Calculated properties

Compound	System	Method	Remark	Result
L12 Al3Sc(111) / one sheet of h-BN / L12 Al3Sc(111) junction	listed from the bottom up, matched at 3:16:3 surface cells, each crystal's close-packed rows turned from the last one's by 30° then 30°, the two leads aligned, taking the sheet's zigzag rows	r²SCAN + Landauer transport	this method missed its lab check on sharp joins of pure metals; an idealized interface	resistance–area product (RA) 31.8 fΩ m²; mean electron reflectance 94.5 %; Landauer conductance per unit area 0.02977 ×10¹⁵ S/m²
the N-terminated rock-salt TaN(111) / CsCl-type RuAl(110) junction	listed from the bottom up, matched at 12:8 surface cells, strained by up to 2.2%, each crystal's close-packed rows turned from the last one's by 8°	LAK + Landauer transport	the same calculation in r2SCAN missed its lab check on sharp joins of pure metals; an idealized interface; a layer is distorted or partly rebuilt	resistance–area product (RA) 12.4 fΩ m²; mean reflection probability, electrons incident from upper RuAl 94.3 %; Landauer conductance per unit area 0.07656 ×10¹⁵ S/m²
the N-terminated rock-salt TaN(111) / fcc Rh(111) junction	listed from the bottom up, matched at 3:4 surface cells, strained by up to 0.1%, each crystal's close-packed rows turned from the last one's by 30°	r²SCAN + Landauer transport	this method missed its lab check on sharp joins of pure metals; an idealized interface; a layer is distorted or partly rebuilt; it has moments that may be an artifact	resistance–area product (RA) 11.9 fΩ m²; mean electron reflection coefficient for incidence from the bottom TaN layer 95.2 %; mean electron reflection probability for incidence from the upper Rh 96.3 %; Landauer conductance per unit area 0.08079 ×10¹⁵ S/m²
Σ11 (332)[1-10] symmetric tilt grain boundary in rock-salt HfN	-	r²SCAN + Landauer transport	this method missed its lab check on pure metals' clean boundaries; may depend on the cell's size; may not be converged	resistance–area product (RA) 1.87 fΩ m²; mean electron reflectance 68.8 %; Landauer conductance per unit area 0.3681 ×10¹⁵ S/m²
the CsCl-type IrAl(110) / 4 atomic planes of rock-salt TiN(001) / CsCl-type IrAl(110) junction	listed from the bottom up, matched at 7:10:7 surface cells, strained by up to 0.6%, each crystal's close-packed rows turned from the last one's by 9° then 9°	LAK + Landauer transport	the same calculation in r2SCAN missed its lab check on sharp joins of pure metals; an idealized interface	resistance–area product (RA) 17.6 fΩ m²; mean electron reflectance 83.0 %; Landauer conductance per unit area 0.04723 ×10¹⁵ S/m²
(10-16) twin boundary of TaN with the WC structure	-	LAK + Landauer transport	the same calculation in r2SCAN missed its lab check on pure metals' clean boundaries; sensitive to the cell, as the crystal has few channels; may not be converged	resistance–area product (RA) 384 fΩ m²; mean electron reflectance 87.6 %; Landauer conductance per unit area 0.002284 ×10¹⁵ S/m²
the Σ7 (0001) twist grain boundary in hcp Hf	-	PBEsol + Landauer transport	the same calculation in r2SCAN missed its lab check; may include another fault beside the boundary	resistance–area product (RA) 2.36 fΩ m²; mean electron reflectance 58.7 %; Landauer conductance per unit area 0.2484 ×10¹⁵ S/m²
N-terminated B1 TaN(111) in contact with fcc aluminum (111)	from bottom to top, interface supercell of 13:16 surface cells, strain no more than 0.4%, close-packed rows 14° off those of the crystal before	r²SCAN + Landauer transport	this method missed its lab check on sharp joins of pure metals; an idealized interface; a layer is distorted or partly rebuilt	resistance–area product (RA) 4.73 fΩ m²; Landauer conductance per unit area 0.1856 ×10¹⁵ S/m²
Σ21 (4-21)[11-2] symmetric tilt grain boundary in rock-salt ZrN	-	r²SCAN + Landauer transport	this method missed its lab check on pure metals' clean boundaries; may not be converged	resistance–area product (RA) 1.73 fΩ m²; mean electron reflectance 66.0 %; Landauer conductance per unit area 0.3807 ×10¹⁵ S/m²